Computed values

Formula; Space group; Case; lab value; Functional; Remark; Result
Ti5TaCo6 intermetallic; -; (010)-oriented film, about 12 Å thick ({110} on the underlying cubic axes), with Ir for the outermost Co; -; r²SCAN; -; "D(E) averaged from about 0.2 eV below to about 0.2 eV above EF 0.698 states/eV per atom; degree of spin polarisation around EF 52.51 %; largest on-site spin moment 1.392 Bohr magnetons"
PtTeSe4; C2/m; -; -; optB88-vdW; -; D(E) averaged from about 0.4 eV below to about 0.4 eV above EF 0.368 states/eV per atom
AgAuPdSn intermetallic; No. 216; (1 1 0) surface plane, 18.4 Å film; -; GGA-PBEsol; -; D(E) averaged from about 0.2 eV below to about 0.2 eV above EF 0.361 states/eV per atom
BaAu2InBi intermetallic; No. 119; -; -; GGA-PBEsol; -; D(E) averaged from about 0.2 eV below to about 0.2 eV above EF 0.490 states/eV per atom
hexagonal Mn3Ge; No. 194; -; a = 5.36, c = 4.32 Å (hexagonal DO19); r²SCAN; -; "a 5.456 angstrom; c-axis lattice parameter 4.384 angstrom"
CrCo intermetallic; No. 51; (0 0 1) surface plane, 12.9 Å film; -; r²SCAN-L; -; WF 4.27 eV
wurtzite-stannite MgCu2SiS4; -; Ir substitutional on Mg (Ir_{Mg}), 1 in 4; undoped MgCu2SiS4 (orthorhombic, Pmn21): band gap = 3.2 eV; LDA; doubtful; calculated width of the largest electronic gap close to EF 0.880 eV
D022 TaPd3; I4/mmm; In substituting for Pd (site 1 of 2), 1 in 27; -; HSE06; -; D(E) averaged from about 0.4 eV below to about 0.4 eV above EF 0.277 states/eV per atom
platinum boride (PtB); No. 164; (10-10) surface plane, 8.0 Å film; -; HSE06; -; D(E) averaged from about 0.2 eV below to about 0.2 eV above EF 0.248 states/eV per atom
Y3BiO4Se2; Amm2; -; -; LDA; doubtful: it includes the strain energy of another functional's geometry; Bi2O2Se–Y2O2Se mixing energy (I4/mmm endmembers as reference) 12.13 meV per atom
scandium zirconium tantalum oxide (ScZrTaO6); No. 102; neutral Sc on the Zr site (Sc_{Zr}), 36-atom cell; -; HSE06; -; "calculated width of the largest electronic gap close to EF 4.780 eV; calculated energy separation between the highest filled and lowest empty states 0.000 eV"
EuAgP; P63/mmc; neutral Eu vacancy, 24-atom cell; -; HSE06; doubtful; D(E) averaged from about 0.4 eV below to about 0.4 eV above EF 0.552 states/eV per atom
Ba2BiTaO6; R-3; Mo substituting for Bi, 1 in 4; -; r²SCAN; -; energy of substitution -1.39 eV
ordered W2.5Mo0.5Al; No. 115; neutral Mo vacancy (V_{Mo}), 32-atom cell, from the pure elements; -; TPSS; doubtful: it includes the strain energy of another functional's geometry; formation energy 3.83 eV
wurtzite AlN; No. 186; -; -; BLYP; -; electron effective mass m* 0.30 mₑ
ordered BaSe0.8Te0.2; No. 71; -; -; GGA-PBEsol; -; cell volume per atom 36.7 Å³ per atom
thorium sulfide (ThS2); No. 225; -; -; LDA; -; "calculated width of the largest electronic gap close to EF 2.354 eV; calculated energy separation between the highest filled and lowest empty states 2.354 eV"
manganese nitride (Mn3N2); No. 123; -; -; r²SCAN; -; "a 2.955 angstrom; c-axis lattice parameter 12.07 angstrom"
Sr4Al5Ga; Amm2; -; -; PET-OMAD-S (machine-learned potential); -; θD from elastic constants 280.3 K
sodium strontium lanthanum sulfide (NaSr2LaS4); No. 10; neutral Sr vacancy (V_{Sr}) (site 1 of 2), 32-atom cell; -; GGA-PBEsol; doubtful: the moment doesn't fit the electron count, so bands are partly filled on this k-mesh; "net μ_spin per cell 1.371 Bohr magnetons; largest on-site spin moment 0.304 Bohr magnetons"
TiTaMoAl intermetallic; No. 99; (1 1 0) surface plane, 4.6 Å film; -; r²SCAN+SOC; doubtful: it includes the strain energy of another functional's geometry; E_surf 2.27 J/m^2
CdI2-type SiS2; -; Re substitutional on Si (Re_{Si}), 1 in 24; -; r²SCAN; -; "net μ_spin per cell 3 Bohr magnetons; largest on-site spin moment 1.612 Bohr magnetons"
CaPdAgZn intermetallic; No. 160; (11-20) surface plane, 6.6 Å film; -; r²SCAN; -; WF 3.89 eV
tin bismuth sulfide (SnBi4S7); No. 164; Cl substitutional on S (Cl_{S}) (site 2 of 4), 1 in 21; -; HSE06; -; "calculated width of the largest electronic gap close to EF 0.864 eV; calculated energy separation between the highest filled and lowest empty states 0.000 eV"
MoRuNi intermetallic; No. 11; -; -; HSE06; doubtful: it includes the strain energy of another functional's geometry; heat of formation 0.03 eV/atom
Ca3Mg7Zn4; C2/m; In substituting for Mg (3-fold site), 1 in 21; -; GGA-PBEsol; -; energy of substitution -0.52 eV
strontium mercury phosphide (Sr2HgP2); No. 36; -; -; r²SCAN; -; "a 4.340 angstrom; b lattice parameter 16.62 angstrom; c-axis lattice parameter 7.491 angstrom"
ZrPdAg intermetallic; No. 194; -; -; EAM (force field); -; B0 144 GPa
calcium cobalt phosphide (CaCo2P2); No. 129; (1 0 0) surface plane, 11.5 Å film; -; GGA-PBEsol; -; E_surf 1.30 J/m^2
CaS2C2O6F6; No. 148; 2D sheet, 1 layer; -; rVV10; -; IP 8.02 eV
ordered In0.5Al0.25Ga0.25S0.25Se0.75; No. 6; -; -; r²SCAN+D3(BJ); -; "average bond length from Ga to its 4 closest atoms 2.482 angstrom; average bond length from Al to its 4 closest atoms 2.431 angstrom"
palladium nickel germanide (PdNi2Ge2); No. 6; (0 1 0) surface plane, 12.9 Å film; -; HSE06; -; D(E) averaged from about 0.2 eV below to about 0.2 eV above EF 0.299 states/eV per atom